Calculations on Zn2Be2Se3S (Pmn2_1) with r²SCAN yield an E_form of -0.91 eV atom⁻¹.